{"compound": "Ba2Zn2PAsO", "space_group": "Cm", "method": "DFT-LDA", "electron effective mass [electron masses]": 0.27}